SrCuP (P63/mmc), S substituting for P, 1 in 8
functional: DFT-r2SCAN
density of states within about 0.4 eV of the Fermi level: 0.286 states/eV per atom